Calculations on WTi3O8 (space group C222) with LDA yield a largest local spin magnetic moment μ_spin of 0.333 μB.